TlRh(SO4)2 in C2/m, No. 12 by r2SCAN shifted to the HSE06 gap -> long-wavelength limit of the optical refractive index n_∞ 1.84, optical permittivity ε_opt 3.40, index of refraction at 589 nm 1.89, optical anisotropy Δn in the long-wavelength limit 0.037, birefringence at 589 nm 0.043, V_d 28
CH6N6O5 in P-1, No. 2 by r2SCAN+rVV10 shifted to the HSE06 gap -> long-wavelength limit of the optical refractive index n_∞ 1.73, optical permittivity ε_opt 2.98, index of refraction at 589 nm 1.76, optical anisotropy Δn in the long-wavelength limit 0.331, birefringence at 589 nm 0.367, V_d 29
Tl2Cu2US4 in C2/m, No. 12 by r2SCAN shifted to the HSE06 gap -> long-wavelength limit of the optical refractive index n_∞ 2.67, optical permittivity ε_opt 7.12, index of refraction at 589 nm 2.91, optical anisotropy Δn in the long-wavelength limit 0.166, birefringence at 589 nm 0.262, direct absorption onset at α = 1 μm⁻¹ 2.59 eV
InBrF2 in C2/m, No. 12 by r2SCAN+rVV10 shifted to the HSE06 gap -> long-wavelength limit of the optical refractive index n_∞ 1.71, optical permittivity ε_opt 2.92, index of refraction at 589 nm 1.74, optical anisotropy Δn in the long-wavelength limit 0.187, birefringence at 589 nm 0.212, V_d 33
Ba2TbAg5S6 in C2/m, No. 12 by r2SCAN shifted to the HSE06 gap -> long-wavelength limit of the optical refractive index n_∞ 2.50, optical permittivity ε_opt 6.26, index of refraction at 589 nm 2.69, optical anisotropy Δn in the long-wavelength limit 0.093, birefringence at 589 nm 0.100, direct absorption onset at α = 1 μm⁻¹ 2.47 eV
MgV4O10 in P-1, No. 2 by r2SCAN+U shifted to the HSE06 gap -> long-wavelength limit of the optical refractive index n_∞ 2.03, optical permittivity ε_opt 4.12, index of refraction at 589 nm 2.11, optical anisotropy Δn in the long-wavelength limit 0.191, birefringence at 589 nm 0.235, V_d 16
C14H16N2O2 in P21, No. 4 by r2SCAN+rVV10 shifted to the HSE06 gap -> long-wavelength limit of the optical refractive index n_∞ 1.71, optical permittivity ε_opt 2.94, index of refraction at 589 nm 1.75, optical anisotropy Δn in the long-wavelength limit 0.197, birefringence at 589 nm 0.224, V_d 23
CdRh2S4 in Fd-3m, No. 227 by r2SCAN shifted to the HSE06 gap -> long-wavelength limit of the optical refractive index n_∞ 3.12, optical permittivity ε_opt 9.75, index of refraction at 589 nm 3.68, direct absorption onset at α = 1 μm⁻¹ 2.29 eV, calculated onset–gap separation (E_onset − E_gap) 0.35 eV, direct absorption onset at α = 10 μm⁻¹ 2.47 eV